DFT results

DD-PBE0 on HSE06 geometries predicts that a Te substitutional on O in baddeleyite (zirconia) (charge -1, spin 1/2, on the O site with 3 Zr at a mean 2.09 Å, about C1 symmetry, nucleus: Zr with 7 O at 2.06 to 2.26 Å, 3.22 Å from the atom with the most spin) (remark: not checked against measurements) has a ⁹¹Zr quadrupole coupling constant CQ of -32.3 MHz.
r2SCAN on HSE06 geometries gives the complex formed by a Ta substitutional on Hf and a vacancy on the O sublattice in ordered Hf0.5Zr0.5O2 (Pc) (polar orthorhombic phase, Hf and Zr in alternate (001) planes, charge 0, spin 1/2, on the O site with 2 Hf and 2 Zr at a mean 2.19 Å, about C1 symmetry, nucleus: Zr with 6 O at 2.07 to 2.21 Å, 3.32 Å from the atom with the most spin) (remark: not checked against measurements) a ⁹¹Zr quadrupole coupling constant CQ of -42.1 MHz.